DFT results

Within HSE, Ba<sub>3</sub>PtPd<sub>4</sub>Au<sub>4</sub> (P2) is found to have a density of states within about 0.4 eV of the Fermi level of 0.242 states/eV per atom.
Zr5Sb3As (P63/mcm) was studied in GGA-PBEsol, where its density of states within about 0.4 eV of the Fermi level equals 0.550 states/eV per atom.
VNbO4 (Pmma) was studied in GGA-PBEsol, where its density of states within about 0.4 eV of the Fermi level equals 0.458 states/eV per atom, its spin polarisation near the Fermi level equals 40.32 % and its largest spin moment on one atom equals 1.121 μB.
MnAl12 (Im-3) was studied in vdW-DF2, where its density of states within about 0.4 eV of the Fermi level equals 0.342 states/eV per atom.
Within DFT-LDA, Pb on the Al site (Pb<sub>Al</sub>) in RhCuAl<sub>2</sub> (Fm-3m) (1 out of 16) is found to have a density of states within about 0.4 eV of the Fermi level of 0.365 states/eV per atom.
Within GGA-PBEsol, a neutral Si antisite on the Ge site (Si<sub>Ge</sub>) in Sc<sub>3</sub>Ni<sub>4</sub>Ge<sub>2</sub>Si<sub>2</sub> (Immm) (supercell size: 33 atoms) is found to have a density of states within about 0.4 eV of the Fermi level of 0.525 states/eV per atom.
Within r2SCAN+rVV10, ordered Ta<sub>0.5</sub>Nb<sub>0.5</sub>Ru<sub>2</sub>Co (P4/mmm) is found to have a density of states within about 0.4 eV of the Fermi level of 1.004 states/eV per atom.
As on the O site (As<sub>O</sub>) in cubic ReO<sub>3</sub> (1 out of 24) was studied in HSEsol, where its density of states within about 0.4 eV of the Fermi level equals 0.209 states/eV per atom.